Simulation summary

ZnHg2Se3 [P1] by rev-vdW-DF2 -> mean bond length at the Zn site for 2-fold coordination 2.465 Å